orthorhombic BeCd₂S₂Se [Imm2] was studied in PET-OMAD-S (machine-learned potential), where its bulk modulus B0 equals 65 GPa.